DFT results

* beta-Si₃N₄ (P6₃/m), -1% [0001] uniaxial strain: HSE06 calculated bandgap energy 6.01 eV; vs experiment: unstrained Si3N4 (amorphous): band gap 5.0 eV (approximate value)
* ordered ZnSn₀.₅Ge₀.₅N₂ (Pc): GGA-PBEsol (remark: without LO-TO splitting) ω_max(Γ) 710 cm-1
* GaP (P6₃mc), at the lattice parameters of GaAs: LDA lowest zone-center optical phonon frequency (negative if imaginary) 82.84 cm-1
* ordered Ge₀.₅Sn₀.₅N (R-3m), at p = 2.5 GPa: r²SCAN relative volume change -1.538 %
* RuNiAl2 (P4/mmm), -1% biaxial strain in the (110) plane: PET-MAD-S 1.6 (machine-learned potential) energy difference ΔE with respect to the unstrained lattice 3.173 meV atom⁻¹, mean in-plane stress σ_∥ (positive = tensile) -4.135 GPa
* InAl₂P₃ (Cmc2₁), (001) in-plane biaxial strain of -2.25%: GLLB-SC calculated E_g (direct) 3.281 eV
* HfN (P6₃/mmc), (0001) in-plane biaxial strain of +1.5%: PET-MAD-S 1.6 (machine-learned potential) energy difference ΔE with respect to the unstrained lattice 7.322 meV atom⁻¹, mean in-plane stress σ_∥ (positive = tensile) 6.787 GPa
* Fe₂CoCu (P2/m), at the lattice parameters of Fe₂CoPd: GGA-PBEsol net spin moment 1.77 Bohr magnetons per atom